When one Sr atom on a free-standing octahedral (1T) PtSe2 monolayer missing one Se atom from its upper face (where it lands from above) is calculated with r2SCAN+rVV10, the Bader partial charge of strontium is 1.52 e, the m_Hirshfeld(Sr) is 0.12 μ_B, the total spin moment of the cell is 2 μ_B and the nearest-neighbor Sr–Pt distance is 3.00 Å.